[r²SCAN+rVV10] monoclinic Cr₂SeBr₃ in Cc, #9: ΔE_f = -0.9 eV per atom
[r2SCAN] monoclinic Cu₂CdO₂ in C2/c, #15: ΔE_f = -0.7 eV per atom